Simulation summary

BaMnRhAsP (C2221); PBEsol; average volume per atom 19.3 A^3/atom
YLaGeSe (R3m, No. 160), P replacing Ge, site fraction 1/7; PET-OMAD-S (machine-learned potential); ΔE_sub -1.67 eV
L12 Co3V, Nb replacing Co, Nb doping level: 4.17%; PBEsol; DOS within ~0.4 eV of E_F 1.045 states/eV per atom
Mo4WNb2 (R3m, No. 160), Cr replacing Mo (next to 4 Mo and 4 Nb), site fraction 1/16; BEEF-vdW (remark: doubtful: it includes the strain energy of another functional's geometry); ΔE_sub 0.47 eV